First-principles data

We ran r2SCAN on PdInGe (F-43m) and found that its plasma frequency is 6.97 eV, its rms Fermi velocity is 10.7 ×10⁵ m/s and its resistivity times mean free path is 11.4 ×10⁻¹⁶ Ω m².
We ran r2SCAN on monoclinic Zr4GaGe3 (zirconium gallium germanide) (Pm, No. 6) and found that its unscreened plasma energy of free electrons is 3.08 eV, its least unscreened plasma energy over polarisations is 2.43 eV, its lowest plasmon is 17.23 eV, its sunlight absorbed by an opaque piece is 48 %, its daylight through a 10 nm film is 27 % and its width of hyperbolic range is 0.00 eV.
When monoclinic K2BeSi4O10 (P2_1/c, No. 14) is calculated with r2SCAN, the electrons per atom (filled shells, K 3p) is 6.0, the band centre from the valence band top (filled shells, K 3p) is -11.15 eV, the electrons per atom (filled shells, Si 3p) is 0.9, the band centre from the valence band top (filled shells, Si 3p) is -4.58 eV, the electrons per atom (filled shells, O 2p) is 5.2 and the band centre from the valence band top (filled shells, O 2p) is -2.67 eV.
When tetragonal intermetallic Pt6AlSn (P4/mmm, No. 123) is calculated with r2SCAN, the plasma frequency is 2.78 eV, the rms Fermi velocity is 3.06 ×10⁵ m/s, the resistivity times mean free path is 20.9 ×10⁻¹⁶ Ω m², the lowest plasma frequency is 2.69 eV, the highest plasma frequency is 2.82 eV and the resistivity times mean free path along best axis is 20.3 ×10⁻¹⁶ Ω m².
When Rb2AgAu3I8 (C2/c) is calculated with r2SCAN+rVV10, the energy of formation is -0.6 eV per atom.
We ran r2SCAN+rVV10 on trigonal GaSiS3 (P-31m, No. 162) and found that its mean Bader charge (Ga) is 1.33 e, its mean Bader charge (Si) is 2.00 e and its mean Bader charge (S) is -1.11 e.
When tetragonal intermetallic Fe5Rh2Pt (I4/mmm, No. 139) is calculated with r2SCAN, the log moment slope with log volume is 0.39 and the hydrostatic bulk modulus is 200 GPa.
When tetragonal intermetallic Hf2AuAl2 (P4/mbm, No. 127) is calculated with r2SCAN, the unscreened plasma energy of free electrons is 2.72 eV, the least unscreened plasma energy over polarisations is 1.94 eV, the lowest plasmon is 14.44 eV, the sunlight absorbed by an opaque piece is 49 %, the daylight through a 10 nm film is 21 % and the width of hyperbolic range is 0.17 eV.
When 4H-germanium (P6_3/mmc, No. 194) is calculated with r2SCAN, the electron mass (in the ab plane) is 0.081 m_e and the electron mass (along c) is 1.3 m_e. When Ge (Fd-3m) is measured, the electron mass is 1.64 m_e (heavy electrons (larger of two masses)) and the electron mass is 0.082 m_e (light electrons (smaller of two masses)).
We ran r2SCAN on Y3Ir (Pnma) and found that its wavelength (dip in reflectance) is 470 nm and its reflectance (dip in reflectance) is 43 %.
We ran r2SCAN on TiTa3Ga2C2 (P3m1) and found that its electrons per atom (filled shells, Ga 4p) is 2.2, its band centre from the Fermi level (filled shells, Ga 4p) is -3.37 eV, its electrons per atom (filled shells, C 2p) is 3.3 and its band centre from the Fermi level (filled shells, C 2p) is -4.92 eV.
When the 193Ir Mössbauer spectrum of tetragonal intermetallic Sr2NiIr3Sn4 (P-4m2, No. 115) is calculated with r2SCAN, the mean isomer shift against Ir metal is 0.22 mm/s.
When rhombohedral KAsP2O8 (R-3, No. 148) is calculated with r2SCAN, the electron density of states mass is 1.2 m_e, the effective density of conduction states at 300 K is 3.4e+19 per cm³, the distance to the next conduction band is 3.26 eV, the hole mass is 3.3 m_e, the hole density of states mass is 5.2 m_e and the effective density of valence states at 300 K is 3e+20 per cm³.
When Sc2ZrP3 (Pnma) is calculated with r2SCAN, the volume is 19 Å³ per atom.
We ran r2SCAN on orthorhombic Y3SnS2 (yttrium tin sulfide) (Immm, No. 71) and found that its states at the Fermi level per eV per atom of its element (Y 4d) is 0.48, its states at the Fermi level per eV per atom of its element (Sn 5s) is 0.004, its states at the Fermi level per eV per atom of its element (Sn 5p) is 0.22 and its states at the Fermi level per eV per atom of its element (S 3p) is 0.056.
We ran HSE06 on rhombohedral Na3U4O12 (sodium uranium oxide) (R-3, No. 148) and found that its sizes of the largest moments within atomic spheres (U) is 0.89 μB.
When tetragonal Fe6RhSi (iron rhodium silicide) (P4/mmm, No. 123) is calculated with r2SCAN, the interband ε2 (3 eV) is 14 and the interband ε2 (5 eV) is 7.0.
We ran r2SCAN on tetragonal intermetallic Sr2PdGa3Sn4 (P-4m2, No. 115) and found that its field gradient Vzz (Sr) is -1.71 ×10²¹ V/m², its field gradient's asymmetry (Sr) is 0.66, its quadrupole coupling size (Sr) is 12.6 MHz, its highest NQR line (Sr) is 2.03 MHz, its field gradient Vzz (Pd) is -3.16 ×10²¹ V/m² and its field gradient's asymmetry (Pd) is 0.00.
We ran r2SCAN+rVV10 shifted to the HSE06 gap on hexagonal BaAgP (barium silver phosphide) (P-6m2, No. 187) and found that its calculated onset above band gap is 0.77 eV, its onset of direct absorption at 10 per μm is 2.22 eV, its direct absorption at 589 nm is 8.2 per μm and its efficiency of an ideal solar cell 0.5 μm thick by direct absorption is 10.9 %.
When HfTi2Co4As4 (Pm) is calculated with r2SCAN, the electrons per atom (filled shells, Hf 5d) is 3.2, the band centre from the Fermi level (filled shells, Hf 5d) is -3.22 eV, the electrons per atom (filled shells, Ti 3d) is 3.0, the band centre from the Fermi level (filled shells, Ti 3d) is -2.22 eV, the electrons per atom (filled shells, Co 3d) is 7.9 and the band centre from the Fermi level (filled shells, Co 3d) is -2.06 eV.
When rhombohedral Sn3PoS8 (R-3m, No. 166) is calculated with r2SCAN+rVV10, the distance to the next valence band is 0.40 eV.
We ran r2SCAN shifted to the HSE06 gap on monoclinic Cu2HgSiTeS3 (Cm, No. 8) and found that its refractive index at long wavelengths is 2.90, its electronic permittivity is 8.40, its refractive index at 589 nm is 3.17, its birefringence at long wavelengths is 0.204, its birefringence at 589 nm is 0.237 and its onset of direct absorption at 1 per μm is 1.30 eV.
When Li3YbSb2 (P-3m1) is calculated with r2SCAN, the band centre from the Fermi level (filled shells, Sb 5p) is -1.69 eV.
We ran r2SCAN+U on GdTiO3 (Pnma) and found that its bulk modulus is 188 GPa.